Computed values

When Hf₃CaN₄ (space group P6₃/mmc) is calculated with r2SCAN meta-GGA, the modulus of rigidity is 153 GPa and the Young's modulus (Y) is 373 GPa. When GaLa₄Te₃ (space group P2/c) is calculated with r2SCAN meta-GGA, the modulus of rigidity is 29 GPa and the Young's modulus (Y) is 73 GPa. When Nb2AlC MAX phase (space group P63/mmc) is calculated with r2SCAN meta-GGA, the modulus of rigidity is 120 GPa and the Young's modulus (Y) is 296 GPa. In the lab, Nb2AlC (P63/mmc) shows a shear modulus of 117 GPa and a Young's modulus of 286 GPa. We ran r2SCAN+rVV10 on GaSi₂Sb (space group I-42d) and found that its modulus of rigidity is 47 GPa and its Young's modulus (Y) is 116 GPa. When B20 RuGe (space group P213) is calculated with r2SCAN+rVV10, the modulus of rigidity is 93 GPa and the Young's modulus (Y) is 242 GPa. When Cr₃WV₂ (space group Cmmm) is calculated with r2SCAN meta-GGA, the modulus of rigidity is 88 GPa and the Young's modulus (Y) is 216 GPa. When HgCuAgSiS₄ (space group I-4) is calculated with r2SCAN+rVV10, the modulus of rigidity is 20 GPa and the Young's modulus (Y) is 56 GPa. When elpasolite CuKCs₂F₆ is calculated with r2SCAN+U, the modulus of rigidity is 20 GPa and the Young's modulus (Y) is 53 GPa. We ran DFT (PBEsol) on Al₃Ir (space group P6₃/mmc) and found that its modulus of rigidity is 52 GPa and its Young's modulus (Y) is 140 GPa. We ran r2SCAN meta-GGA on SnPd₃Sc (space group Pnma) and found that its modulus of rigidity is 32 GPa and its Young's modulus (Y) is 89 GPa. We ran r2SCAN+rVV10 on IrSbSe₄ (space group C2/m) and found that its modulus of rigidity is 26 GPa and its Young's modulus (Y) is 65 GPa. When TiFeNi6 (space group P4/mmm) is calculated with r2SCAN meta-GGA, the modulus of rigidity is 104 GPa and the Young's modulus (Y) is 268 GPa. We ran r2SCAN meta-GGA on La₄GeSe₃ (space group I4/mmm) and found that its modulus of rigidity is 39 GPa and its Young's modulus (Y) is 99 GPa. We ran r2SCAN meta-GGA on RbSrCO₃F (space group P-6m2) and found that its modulus of rigidity is 25 GPa and its Young's modulus (Y) is 63 GPa. When Ca3InO (space group Pm-3m) is calculated with r2SCAN meta-GGA, the modulus of rigidity is 30 GPa and the Young's modulus (Y) is 76 GPa. When CeAs (space group Fm-3m) is calculated with r2SCAN meta-GGA, the modulus of rigidity is 46 GPa and the Young's modulus (Y) is 110 GPa. We ran r2SCAN+rVV10 on SrMo₂O₁₂As₂ (space group P2₁/c) and found that its modulus of rigidity is 34 GPa and its Young's modulus (Y) is 87 GPa. When V3GeC2 (space group P63/mmc) is calculated with r2SCAN meta-GGA, the modulus of rigidity is 122 GPa and the Young's modulus (Y) is 304 GPa. We ran r2SCAN+rVV10 on LiNbO3-type TiZnO₃ and found that its modulus of rigidity is 82 GPa and its Young's modulus (Y) is 216 GPa. We ran r2SCAN meta-GGA on Mn₃C (space group Pnma) and found that its modulus of rigidity is 87 GPa and its Young's modulus (Y) is 209 GPa. When Sm6OsO12 (space group R-3) is calculated with r2SCAN meta-GGA, the modulus of rigidity is 65 GPa and the Young's modulus (Y) is 170 GPa. When TaMoTe4 (space group Pmn21) is calculated with r2SCAN+rVV10, the modulus of rigidity is 21 GPa and the Young's modulus (Y) is 56 GPa. When Fe₂LaSr₂O₇ (space group I4/mmm) is calculated with r2SCAN meta-GGA, the modulus of rigidity is 77 GPa and the Young's modulus (Y) is 196 GPa. We ran r2SCAN+rVV10 on AlICl2 (space group C2/m) and found that its modulus of rigidity is 3 GPa and its Young's modulus (Y) is 9 GPa.